Computed values

1. amorphous InGaZnO4 of low density (4.75 g/cm³), O atom (bonded to 2 In, 1 Ga and 1 Zn; 3.48 Å from the defect) at an O vacancy (charge 0; the missing O was bonded to 3 In; nearest metals In at 1.9 Å, In at 2.0 Å, In at 3.0 Å, Zn at 3.3 Å and In at 3.6 Å): r2SCAN (remark: such values missed their lab check; a learned potential made the glass) ¹⁷O quadrupolar coupling constant C_Q -3.58 MHz, electric field gradient asymmetry parameter 0.41
2. amorphous In-Ga-Zn oxide (In:Ga:Zn = 2:1:2), O atom (bonded to 2 In and 1 Ga; 2.68 Å from the defect) at an O vacancy holding one H (charge -1; as H on metal; the missing O was bonded to 3 In and 1 Ga; nearest metals Ga at 1.6 Å, In at 2.2 Å, In at 2.4 Å, In at 2.5 Å and Ga at 3.4 Å): LAK on r2SCAN geometries (remark: such values missed their lab check; a learned potential made the glass; the structure isn't a minimum in HSE06; it may ionize in a larger cell; metals trap two of the electrons, and in HSE06 such forms are almost never as stable as charge +1) ¹⁷O quadrupolar coupling constant C_Q 5.06 MHz
3. non-crystalline In–Ga–Zn oxide with [In]:[Ga]:[Zn] = 3:1:2, O atom (bonded to 1 In and 2 Ga; 2.91 Å from the defect) at an O vacancy (charge 0; the missing O was bonded to 1 In, 1 Ga and 2 Zn; nearest metals Ga at 1.7 Å, Zn at 1.8 Å, Zn at 1.9 Å, In at 2.6 Å and Ga at 3.3 Å): HSE06 on r2SCAN geometries (remark: such values missed their lab check; a learned potential made the glass) ¹⁷O quadrupolar coupling constant C_Q 5.07 MHz
4. non-crystalline In–Ga–Zn oxide with [In]:[Ga]:[Zn] = 5:1:6, O atom (bonded to 1 In, 1 Ga and 2 Zn; 3.58 Å from the defect) at an O vacancy holding one H (charge +1; as H on metal; the missing O was bonded to 2 In and 2 Zn; nearest metals Zn at 1.9 Å, In at 2.0 Å, In at 2.2 Å, Zn at 2.4 Å and Zn at 3.0 Å): r2SCAN (remark: such values missed their lab check; a learned potential made the glass) ¹⁷O quadrupolar coupling constant C_Q -2.23 MHz, electric field gradient asymmetry parameter 0.39